Q: What does ωB97X-D3(BJ) give for gaseous Pd(hfac)⁻ (singlet, anion of: (hexafluoroacetylacetonato)palladium)?
A: The center-to-ligand d_min(Pd–O) is 2.401 Å, the longest center-to-ligand Pd–O distance is 2.414 Å and the angle subtended at Pd by two O atoms is 76 degrees.